Simulation summary

* amorphous In-Ga-Zn oxide (In:Ga:Zn = 2:3:1), In atom (bonded to 6 O; to 5 O without the defect; 2.76 Å from the defect) at interstitial H (charge -1; as a hydroxyl; nearest metals Zn at 2.5 Å, Ga at 2.6 Å, In at 2.8 Å, In at 2.9 Å and In at 3.0 Å): HSE06 on r2SCAN geometries (remark: such values missed their lab check, which had only other elements; a learned potential made the glass; metals trap two of the electrons, and in HSE06 such forms are almost never as stable as charge +1; includes a lasting rearrangement of the glass) quadrupole coupling C_Q of ¹¹⁵In -117 MHz